Simulation summary

1. a single Ir adatom on Cu(110) under 3% of biaxial compression: r2SCAN+rVV10 (remark: not checked against measurements; the adatom is metastable, as it's lower once it enters or rearranges the surface; the adatom is partly embedded, or the surface buckles under it) exchange diffusion barrier with a surface atom 0.119 eV
2. gas-phase reaction In(OAc) → In + OAc: CCSD(T)//PBE0-D3(BJ) (remark: not checked against measurements; spin-orbit coupling is treated only roughly; the program warned about an electronic state) bond-breaking enthalpy at 298 K 427.8 kJ/mol
3. gaseous InMe2(hfac), name: (hexafluoroacetylacetonato)dimethylindium: binary-encounter-Bethe (BEB) theory on G0W0 levels//ωB97X-D3(BJ) (remark: not checked against measurements) electron ionization (EI) cross-section peak energy 96 eV
4. O vacancy decorated with 2 H atoms near the (001) interface of monoclinic HfO2 on amorphous SiO2, in the amorphous SiO2, 6.2 Å away from interface 1: DFT (r2SCAN) (remark: one site in one model; one charge is only metastable; its depth differs with its charge; the same calculation in HSE06 missed its lab check) Fermi level above the monoclinic HfO2 VBM at which charge states +1 and 0 have equal formation energy -0.25 eV
5. m-Hf0.5Zr0.5O2 (P21/c), coherent with the (011) plane of the polar phase at +1% biaxial strain, in its own most stable orientation, one SQS supercell (Hf16Zr16O64): r2SCAN+rVV10 mean in-plane stress (tensile positive) -0.2 GPa
6. gas-phase ion-pair formation e⁻ + Mo(NtBu)2(NMe2) → Mo(NtBu)2⁻ + NMe2⁺ (rearranged) + e⁻: ωB97M-V//ωB97X-D3(BJ) (remark: not checked against measurements) thermodynamic threshold (T = 0 K) 7.97 eV
7. clean AlN(10-10) slab, F atom (bonded to C, and to Al of the surface) of intact adsorbed octafluorocyclobutane, adsorbed at a surface density of 1.08 × 10¹⁴ per cm²: PBEsol ΔSCF on r2SCAN+rVV10 geometries (remark: not checked against measurements; less sure, as electrons probably drifted into a level that the hole pulls down) F 1s core-electron binding energy shift (ΔCEBE) relative to F bound to C in an isolated C4F8 molecule -0.45 eV
8. amorphous oxide of In and Ga in the atomic ratio 1:5, Ga atom (bonded to 5 O; 3.51 Å from the defect) at an O vacancy (charge 0; the missing O was bonded to 4 Ga; nearest metals Ga at 1.5 Å, Ga at 2.0 Å, Ga at 2.3 Å, Ga at 2.4 Å and Ga at 3.3 Å): HSE06 on r2SCAN geometries (remark: such values missed their lab check; a learned potential made the glass) C_Q (e²qQ/h) of ⁷¹Ga -22.7 MHz
9. gaseous BrO2, name: bromine dioxide: binary-encounter-Bethe (BEB) theory on G0W0 levels//ωB97X-D3(BJ) (remark: not checked against measurements) electron-impact total ionization cross section (TICS) at 12 eV 0.0768 Å², electron-impact total ionization cross section (TICS) at 15 eV 0.623 Å², electron-impact total ionization cross section (TICS) at 20 eV 1.91 Å², electron-impact total ionization cross section (TICS) at 30 eV 3.98 Å², electron-impact total ionization cross section (TICS) at 50 eV 5.97 Å², electron-impact total ionization cross section (TICS) at 70 eV 6.60 Å²
10. porous organosilicate glass (SiCOH) with a CH3:Si ratio of 2:3 (Si27C18O45H54 model), reaction Si-CH3 + H2S → Si-SH + CH4 of one molecule with one Si-CH3 bond, at one 1.84 Å Si–C linkage selected for a low-energy final state, target Si bonded to 3 O and 1 C, leaving C to 3 H and 1 Si, with Si–C–X angles of 109°, 111° and 113°: r2SCAN on r2SCAN+rVV10 geometries (remark: the same calculation in r2SCAN+rVV10 missed its lab check on reaction energies; the glass is a bond-switching model) ΔE_rxn (vs. free molecule + empty glass, by-product removed to the gas phase, negative = favourable) -0.69 eV
11. Ti(OH)I3 + H2O → Ti(OH)2I2 + HI (gas-phase protonolysis): ωB97M-V//ωB97X-D3(BJ) (remark: this method missed its lab check on transition metals' reaction enthalpies; a structure keeps a stray imaginary mode) ΔH of reaction at 298 K -7.0 kJ/mol, free enthalpy of reaction Δ_rG at 100 °C and 1 bar -6.5 kJ/mol, free enthalpy of reaction Δ_rG at 200 °C and 1 bar -7.2 kJ/mol, free enthalpy of reaction Δ_rG at 300 °C and 1 bar -8.2 kJ/mol, free enthalpy of reaction Δ_rG at 400 °C and 1 bar -9.4 kJ/mol
12. amorphous oxide of In and Zn in the atomic ratio 2:1, O atom (bonded to 2 In and 2 Zn; to 3 In and 2 Zn without the defect; 3.63 Å from the defect) at an O vacancy holding one H (charge -1; as H on metal; the missing O was bonded to 3 In; nearest metals In at 1.8 Å, In at 2.1 Å, In at 2.7 Å, In at 3.5 Å and In at 3.6 Å): HSE06 on r2SCAN geometries (remark: such values missed their lab check; a learned potential made the glass; it may ionize in a larger cell; metals trap two of the electrons, and in HSE06 such forms are almost never as stable as charge +1; the sign means little, as η is near 1) ¹⁷O quadrupole coupling constant (C_Q) 2.23 MHz